Simulation summary

compound, theory, Hirshfeld charge on the Ti in the first product [e], N-H distance (new bond in the second product) [Å], N-H Mayer bond order (new bond in the second product), Hirshfeld charge on the N in the second product [e]
gas-phase abstraction Ti(CH3)2Cp2 + NH2 → Ti(CH2)(CH3)Cp2 + NH3, ωB97X-D3(BJ), 0.31, 1.01, 1.00, -0.33